Computed values

## CHf2O (R-3m), neutral hafnium vacancy (V(Hf)), 28-atom supercell
DFT-PBE results
electronic density of states near the Fermi level (within about 0.4 eV): 0.248 states/eV per atom

## face-centered cubic Rh, neutral vacancy (V(Rh)), 27-atom supercell
LAK results
electronic density of states near the Fermi level (within about 0.4 eV): 1.368 states/eV per atom